Simulation summary

Mg4As2O9 (No. 165), biaxially strained by -2.4% in the (0001) plane
functional: DFT-PBE
remark: doubtful
reciprocal of the direction-averaged inverse hole effective mass: 3.261 mₑ

SiGe3N4O2 (P1)
functional: PBE+D3(BJ)
remark: doubtful
reciprocal of the direction-averaged inverse hole effective mass: 2.532 mₑ

Ba2ZrTiO6 (No. 123), biaxially strained by +1.2% in the (001) plane
functional: DFT-PBEsol
remark: doubtful
reciprocal of the direction-averaged inverse hole effective mass: 1.225 mₑ

CdZn4O5 (No. 8)
functional: vdW-DF
reciprocal of the direction-averaged inverse hole effective mass: 0.392 mₑ

Rb3Cl2Br (No. 187)
functional: DFT-r2SCAN
remark: doubtful
reciprocal of the direction-averaged inverse hole effective mass: 2.745 mₑ

Sn3Si5 (No. 215)
functional: DFT-PBEsol
reciprocal of the direction-averaged inverse hole effective mass: 0.160 mₑ
arithmetic mean of the Voigt and Reuss shear moduli: 41.82 GPa
Young's modulus E in the Hill approximation: 104.2 GPa
second-order elastic constant C11: 108.7 GPa
second-order elastic constant C12: 48.06 GPa

MgZnSiGeO6 (No. 146), +1% uniaxial deformation along [0001], cell otherwise fixed
functional: DFT-PBE
remark: doubtful
reciprocal of the direction-averaged inverse hole effective mass: 3.193 mₑ

AlB7N8 (Cm), at 4 GPa
functional: r²SCAN+D3(BJ)
remark: doubtful
reciprocal of the direction-averaged inverse hole effective mass: 1.075 mₑ

In2GaYN4 (No. 6), -2% axial strain in the [001] direction
functional: DFT (LDA)
reciprocal of the direction-averaged inverse hole effective mass: 2.149 mₑ

InGa2N3 (No. 8), -1% axial strain in the [010] direction
functional: DFT-PBEsol
remark: doubtful
reciprocal of the direction-averaged inverse hole effective mass: 0.229 mₑ

cadmium metatantalate (No. 136)
functional: DFT (LDA)
reciprocal of the direction-averaged inverse hole effective mass: 1.976 mₑ

Sn3SiO8 (No. 12)
functional: DFT-PBEsol
reciprocal of the direction-averaged inverse hole effective mass: 1.480 mₑ

Ca2PI (R-3m), +2.4% uniaxial strain along [11-20], other dimensions held
functional: PBE+D3(BJ)
reciprocal of the direction-averaged inverse hole effective mass: 0.671 mₑ
strain energy: 3.906 meV/atom
uniaxial tensile stress (negative in compression): 1.786 GPa

CsAg2Cl3 (Cmcm)
functional: DFT-PBEsol
remark: doubtful
reciprocal of the direction-averaged inverse hole effective mass: 1.831 mₑ

Hg2ZnTe3 (No. 5)
functional: DFT-PBEsol
remark: doubtful: the gap is so narrow that the bands may be inverted
reciprocal of the direction-averaged inverse hole effective mass: 0.413 mₑ

LuYAl2O6 (No. 121)
functional: PBEsol+U
reciprocal of the direction-averaged inverse hole effective mass: 1.022 mₑ